Simulation summary

At the r2SCAN meta-GGA level, a Ga atom (with a share of the trapped electrons; neighbours O at 1.87, 1.88 and 1.92 Å; nearest metal Ga at 2.41 Å; 2.88 Å from the defect) at interstitial H (charge -1; as a hydroxyl; nearest metals Ga at 2.6 Å, Ga at 2.7 Å, Ga at 2.8 Å, Ga at 2.9 Å and Ga at 3.0 Å) in amorphous oxide of In and Ga in the atomic ratio 1:5 (remark: not checked against measurements; a learned potential made the glass; metals trap two of the electrons, and in HSE06 such forms are almost never as stable as charge +1; includes a lasting rearrangement of the glass; without the cell's charged background, about 0.2 eV higher per unit of positive charge; with the core hole its sign may differ) shows an initial-state Ga 1s binding-energy shift (relative to its element's mean in the defect-free film) of -0.16 eV and an initial-state Ga 1s binding-energy shift (relative to the same atom without the defect) of 0.13 eV.